compound; symmetry; case; method; remark; E_form [eV per atom]
Ti3CN2; Immm, #71; -; DFT (PBEsol); -; -1.65
Ti4MoWNi2Si8; Cm; -; RPBE; doubtful: it includes the strain energy of another functional's geometry; -0.39
ZrSeTe; P3m1; sheet, 1 layer; MACE-MPA-0 (machine-learned potential); doubtful: it includes the strain energy of another functional's geometry; -1.13
Al2GaTe2S2; Pm, #6; -; r2SCAN meta-GGA; doubtful: it includes the strain energy of another functional's geometry; -0.60
NbMoReS6; Cm; -; PET-MAD-S 1.6+D3(BJ) (machine-learned potential); -; -1.02
gallium monosulfide; R-3m, #166; two-dimensional structure, 1-layer slab; PET-MAD-S 1.6+D3(BJ) (machine-learned potential); -; -0.79
InAlO3; Cm; -; PBE+D3; doubtful: it includes the strain energy of another functional's geometry; -2.16
Li2Nb2N3F3; C2; -; DFT (PBEsol); -; -1.85